{"formula": "trigonal BaIrO₆Pt", "sg": "P312", "case": "(112̄0) slab, slab thickness = 7.9 Å", "xc": "HSE06", "maximum atom-resolved spin moment [Bohr magnetons]": 1.049}
{"formula": "tetragonal BiOSe", "sg": "I4/mmm", "case": "P substitutional on O (P_O), substitution level 1/10", "xc": "BLYP", "calculated largest energy gap near the Fermi level [eV]": 0.534, "calculated E_gap (HOMO-LUMO) [eV]": 0.000}
{"formula": "hexagonal AgGdSi", "sg": "P6̄2m", "case": "(101̄0) slab, slab thickness = 18.1 Å", "xc": "r²SCAN", "remark": "doubtful: the k-mesh, or the interpolation on it, may be too coarse", "work function [eV]": 2.81}
{"formula": "Cu4SiGeSe6", "sg": "Cm", "xc": "PBEsol", "calculated band gap E_g [eV]": 0.15}
{"formula": "monoclinic AlGa₅InSb₇", "sg": "Cm", "case": "Sn substitutional on Sb (Sn_Sb) (site 4 of 7), substitution level 1/21", "xc": "r²SCAN", "calculated E_gap (HOMO-LUMO) [eV]": 0.000}
{"formula": "orthorhombic Mo₂S₈SnV", "sg": "Imm2", "xc": "rVV10", "electronic density of states near the Fermi level (within about 0.4 eV) [states/eV per atom]": 0.275, "spin polarisation near the Fermi level [%]": 25.06, "maximum atom-resolved spin moment [Bohr magnetons]": 1.021}
{"formula": "monoclinic As₆BGa₃In₂", "sg": "Pm", "xc": "r²SCAN", "formation energy [eV/atom]": -0.24}
{"formula": "hexagonal NbNi₃", "sg": "P6₃/mmc", "xc": "r2SCAN+rVV10", "electronic density of states near the Fermi level (within about 0.4 eV) [states/eV per atom]": 0.566}